We ran r²SCAN+rVV10 on In₄SCl₃ (Pm3̄m) and found that its net magnetic moment μ is 0.00 μ_B/atom.